Calculated properties

We ran HSE06 hybrid DFT on B on Si's site in Si2N2O (Cmc21) (charge +1, spin 1, about C1 symmetry, nucleus: N with 1 B at 1.63 Å and 2 Si at 1.82 Å, with the most spin) and found that its smallest-magnitude principal value of the ¹⁴N hyperfine tensor is -2.79 MHz, its ¹⁴N HFC principal value A_ii (second largest in magnitude) is -3.45 MHz, its ¹⁴N hyperfine A-tensor eigenvalue with the largest absolute value is 54.9 MHz and its part of the ¹⁴N hyperfine constant a_iso due to core-electron spin polarization is -19.5 MHz.

When a vacancy of Al in wurtzite AlN (P63mc) (charge 0, spin 3/2, about C3v symmetry, nucleus: N with 4 Al at 1.88 to 1.90 Å, 2.94 Å from the atom with the most spin, mean of 6 alike) is calculated with HSE06 hybrid DFT, the smallest-magnitude principal value of the ¹⁴N hyperfine tensor is 0.24 MHz, the ¹⁴N HFC principal value A_ii (second largest in magnitude) is 0.25 MHz, the ¹⁴N hyperfine A-tensor eigenvalue with the largest absolute value is 2.08 MHz and the part of the ¹⁴N hyperfine constant a_iso due to core-electron spin polarization is -0.55 MHz.

We ran HSE06 hybrid DFT on Mg on Si's site next to a vacancy of N in β-Si3N4 (P63/m) (charge -2, spin 1/2, on the N site with 3 Si at a mean 1.73 Å, about Cs symmetry, nucleus: N with 3 Si at 1.72 to 1.78 Å, 1.78 Å from the atom with the most spin) and found that its smallest-magnitude principal value of the ¹⁴N hyperfine tensor is 7.28 MHz, its ¹⁴N HFC principal value A_ii (second largest in magnitude) is 7.35 MHz, its ¹⁴N hyperfine A-tensor eigenvalue with the largest absolute value is 9.18 MHz and its part of the ¹⁴N hyperfine constant a_iso due to core-electron spin polarization is -0.30 MHz.

When the F(N) defect in wurtzite GaN (charge +1, spin 1/2, about Cs symmetry, nucleus: N with 4 Ga at 1.90 to 1.98 Å, 3.29 Å from the atom with the most spin) is calculated with HSE06 hybrid DFT (remark: this charge is never the stable one), the smallest-magnitude principal value of the ¹⁴N hyperfine tensor is 4.64 MHz, the ¹⁴N HFC principal value A_ii (second largest in magnitude) is 4.68 MHz, the ¹⁴N hyperfine A-tensor eigenvalue with the largest absolute value is 6.53 MHz and the part of the ¹⁴N hyperfine constant a_iso due to core-electron spin polarization is -0.44 MHz.